Na3ScZrSe5 (Cm) by vdW-DF3-opt2 -> formation energy -1.4 eV/atom
AgMn2BS4 (Pmn2_1) by DFT (r2SCAN) -> formation energy -0.7 eV/atom
EuMg2SbO6 (R3) by DFT (r2SCAN) -> formation energy -2.5 eV/atom
Cs2CoO3 (Cmcm) by r²SCAN+rVV10 -> formation energy -1.5 eV/atom
CsK2As (Fm-3m) by DFT (r2SCAN) -> formation energy -0.4 eV/atom
Zr3Co (Cmcm) by DFT (LDA) -> formation energy -0.3 eV/atom
TiMo (Pm-3m) by r²SCAN+rVV10 -> formation energy 0.0 eV/atom
Li2BaTiO4 (I-42m) by DFT (r2SCAN) -> formation energy -2.9 eV/atom
Rb2CoSe2 (Ibam) by DFT (r2SCAN) -> formation energy -1.0 eV/atom
MnInSn2Te2 (P-3m1) by r²SCAN+rVV10 -> formation energy -0.3 eV/atom
YCrS3 (Pnma) by r²SCAN+rVV10 -> formation energy -1.7 eV/atom
TaNbCo4In2 (P4/mmm) by DFT (r2SCAN) -> formation energy -0.1 eV/atom
U4HfN5 (I4/mmm) by DFT (r2SCAN) -> formation energy -1.6 eV/atom
Mn2CrSbO6 (R3) by r²SCAN+U -> formation energy -2.0 eV/atom
NaSi2N3 (Cmc21) by DFT (r2SCAN) -> formation energy -1.2 eV/atom
RhP2O7 (P2_1) by DFT (r2SCAN) -> formation energy -1.8 eV/atom
Mg2Ir5B2As (P4/mbm) by DFT (r2SCAN) -> formation energy -0.5 eV/atom
Na2MgF4 (Cmmm) by DFT (r2SCAN) -> formation energy -3.3 eV/atom
Na2LiSe3 (Pm), NSP calculation by hybrid DFT (HSE06) -> formation energy -0.9 eV/atom
Mg4Ni2PtO8 (C2/m) by r²SCAN+U -> formation energy -2.1 eV/atom
CdCl2-type MnCl2 by DFT (r2SCAN) -> formation energy -1.6 eV/atom [observed: formation enthalpy = -481.3 kJ/mol (298 K)]
BiRhTe (P2_13) by DFT (PBE) -> formation energy -0.4 eV/atom
MgNi(OH)6 (P1) by r²SCAN+U+rVV10 -> formation energy -1.3 eV/atom
Ni6AlTe2 (I4mm) by DFT (r2SCAN) -> formation energy -0.3 eV/atom